formula & space group & system & theory & remark & result & experiment \\
\hline
rocksalt zinc(II) oxide & Fm-3m, no. 225 & - & PBE & doubtful & cell length a 4.330 Å & a = 4.275 Å (rocksalt, high-pressure phase, X-ray diffraction) \\
B3BiAsSb & P3m1 & Si substituting for As, 1 in 4 & PBEsol & - & cell length a 3.636 Å; c 8.963 Å; mean distance between the dopant and its 4 nearest neighbours 2.105 Å; atomic volume change ΔΩ/Ω0 -0.710 % & - \\
MnCoSn₂ & Fm-3m, no. 225 & substitutional lead on the tin site (Pb(Sn)), 6.25% Pb-doped & PBEsol & not the ground state & cell length a 6.337 Å; mean distance between the dopant and its 8 nearest neighbours 2.838 Å; atomic volume change ΔΩ/Ω0 1.268 % & - \\
ordered Ga₀.₂Al₀.₈Sb & Cm, no. 8 & - & r²SCAN & - & cell length a 7.551 Å; length of lattice vector b 21.81 Å; c 4.372 Å & - \\